Ir3Fe2Ni2 [Cmcm] | PBEsol | density of states within about 0.4 eV of the Fermi level: 1.059 states/eV per atom | spin polarisation near the Fermi level: 8.43 % | shear modulus (Hill average): 146.3 GPa | Young's modulus (Hill average): 370.9 GPa | largest spin moment on one atom: 2.473 μB | energy of mixing from Ir3Ni4 and Ir3Fe4 in the I4/mmm structure: -54.14 meV/atom
cubic calcium copper iridium oxide CaCu3Ir4O12 [Im-3], Fe dopant on a Cu site (Fe_Cu), substituted fraction x = 1/6 | r²SCAN+rVV10 (remark: doubtful: the average over energy may be far from the value at the Fermi level itself, and can even change the other way) | density of states within about 0.4 eV of the Fermi level: 0.456 states/eV per atom
Zr4GeP2 [P21/m] | MS-PBEl | density of states within about 0.4 eV of the Fermi level: 0.465 states/eV per atom
tetragonal intermetallic Sc2IrAl [P4/mmm], neutral Sc on the Al site (Sc_Al), 32-atom host supercell | SCAN+rVV10 | density of states within about 0.4 eV of the Fermi level: 0.584 states/eV per atom
monoclinic hafnium titanium chromium carbide Hf4TiCrC4 [C2/m], neutral N interstitial defect (N_i), 30-atom host supercell | r²SCAN+SOC | density of states within about 0.4 eV of the Fermi level: 0.439 states/eV per atom
rhombohedral chromium hafnium zirconium nitride Cr2HfZrN4 [R3m], W dopant on a Cr site (W_Cr) (site 1 of 2), substituted fraction x = 1/8 | PBEsol | density of states within about 0.4 eV of the Fermi level: 0.391 states/eV per atom | spin polarisation near the Fermi level: 7.14 % | net spin moment of the cell: 14.78 μB | largest spin moment on one atom: 2.198 μB
tetragonal intermetallic TaNb2Rh3 [P4/mmm], Hf dopant on a Ta site (Hf_Ta), substituted fraction x = 1/4 | r²SCAN+rVV10 | density of states within about 0.4 eV of the Fermi level: 0.779 states/eV per atom
monoclinic intermetallic Nb4Pd7Pt5 [Cm] | PBEsol | density of states within about 0.4 eV of the Fermi level: 0.541 states/eV per atom | energy of mixing from NbPt3 and NbPd3 in the Pmmn structure: -31.13 meV/atom
triclinic intermetallic Pt2Au2Cu3 [P-1], neutral Pt on the Au site (Pt_Au), 28-atom host supercell | LDA | density of states within about 0.4 eV of the Fermi level: 0.501 states/eV per atom
tetragonal diplatinum silicide [I4/mmm] | rev-vdW-DF2 | density of states within about 0.4 eV of the Fermi level: 0.274 states/eV per atom
Ni2InBi [P-6m2] | optB86b-vdW | density of states within about 0.4 eV of the Fermi level: 0.643 states/eV per atom
Ag8Al3 [C2/m], neutral Al vacancy (next to 12 Ag), 33-atom cell | r2SCAN | density of states within about 0.4 eV of the Fermi level: 0.274 states/eV per atom
Ti2W [P-3m1], neutral Ti-on-W antisite, 27-atom cell | HSE06 | density of states within about 0.4 eV of the Fermi level: 1.009 states/eV per atom
hexagonal V3C2Si [P6_3/mmc] | HSE06 | density of states within about 0.4 eV of the Fermi level: 0.501 states/eV per atom
tetragonal intermetallic Ba2CuGa7 [P4mm], neutral Ba vacancy (V_Ba) (next to 4 Cu and 12 Ga), 30-atom host supercell | WC | density of states within about 0.4 eV of the Fermi level: 0.394 states/eV per atom
rhombohedral intermetallic MgY4AuZn2 [R-3m], neutral Mg vacancy (V_Mg), 32-atom host supercell | r²SCAN+SOC | density of states within about 0.4 eV of the Fermi level: 0.738 states/eV per atom
orthorhombic calcium titanium iridium oxide CaTi2IrO8 [Cmmm] | HSE06 | density of states within about 0.4 eV of the Fermi level: 0.209 states/eV per atom
Ni6AuIn3Sn2 [Pmm2], Ga substituting for Sn (site 1 of 2), 1 in 4 | r2SCAN | density of states within about 0.4 eV of the Fermi level: 0.610 states/eV per atom
trigonal intermetallic Fe2Co2PtNi [P3m1], neutral Ni on the Co site (Ni_Co) (11-fold site), 36-atom host supercell | PBEsol | density of states within about 0.4 eV of the Fermi level: 0.749 states/eV per atom | spin polarisation near the Fermi level: -26.20 % | net spin moment of the cell: 56.69 μB | largest spin moment on one atom: 2.804 μB
rhombohedral tantalum niobium tungsten sulfide TaNb2WS8 [R3m] | r2SCAN | density of states within about 0.4 eV of the Fermi level: 0.507 states/eV per atom
orthorhombic intermetallic Pd3Cu5 [Cmmm], neutral Cu vacancy (V_Cu) (site 3 of 3), 32-atom host supercell | PBEsol | density of states within about 0.4 eV of the Fermi level: 0.603 states/eV per atom
tetragonal palladium selenide Pd5Se8 [I-4m2], neutral native Se interstitial (Se_i), 26-atom host supercell | HSE06 | density of states within about 0.4 eV of the Fermi level: 0.298 states/eV per atom
Hf5GaSb3 [P63/mcm] | SCAN | density of states within about 0.4 eV of the Fermi level: 0.386 states/eV per atom
cubic intermetallic TiNbMo2 [F-43m] | r²SCAN+SOC | density of states within about 0.4 eV of the Fermi level: 1.098 states/eV per atom
tetragonal intermetallic IrRh2 [I4_1/amd] | PBEsol | density of states within about 0.4 eV of the Fermi level: 1.201 states/eV per atom
rhombohedral Y8GeP3Te4 [R-3m] | vdW-DF2 | density of states within about 0.4 eV of the Fermi level: 0.346 states/eV per atom
rhombohedral aluminum tin sulfide AlSnS2 [R-3m], neutral C interstitial defect (C_i), 28-atom host supercell | r2SCAN | density of states within about 0.4 eV of the Fermi level: 0.127 states/eV per atom
hexagonal manganese zinc nitride Mn4ZnN3 [P6_3/mmc] | LDA | density of states within about 0.4 eV of the Fermi level: 0.747 states/eV per atom | spin polarisation near the Fermi level: -4.33 % | largest spin moment on one atom: 2.708 μB
tetragonal intermetallic Mg2ZnGa9 [P4/mmm] | r²SCAN+D3(BJ)-ATM | density of states within about 0.4 eV of the Fermi level: 0.330 states/eV per atom
1T-PtSe2 [P-3m1] | rVV10 | density of states within about 0.4 eV of the Fermi level: 0.301 states/eV per atom
tetragonal iron gallium silicide Fe5Ga2Si [I4/mmm], Al dopant on a Si site (Al_Si), substituted fraction x = 1/4 | r2SCAN (remark: doubtful: it relaxed to a cell whose proportions differ from the given one's by over 8%) | density of states within about 0.4 eV of the Fermi level: 0.666 states/eV per atom | spin polarisation near the Fermi level: -47.82 % | net spin moment of the cell: 47.01 μB | largest spin moment on one atom: 2.742 μB
monoclinic yttrium lutetium silicide Y3LuSi4 [Cm] | BLYP | density of states within about 0.4 eV of the Fermi level: 0.550 states/eV per atom